Simulation summary

In₃ZnBa (space group I4mm) by r2SCAN+SOC → average volume per atom 27.4 Å³/atom